- Sc2MnRh5B2 (P4/mbm): r2SCAN density 8.53 g cm⁻³, decomposition energy ΔE_d (compound minus competing phases) -64 meV/atom, E_coh 5.94 eV atom⁻¹, total density of states (TDOS) at E_F 0.36 per eV per atom